{"formula": "Sr6Pd5O15", "sg": "C2", "xc": "r2SCAN", "minimum Pd–O interatomic distance [Å]": 1.94, "minimum Sr–O interatomic distance [Å]": 2.42}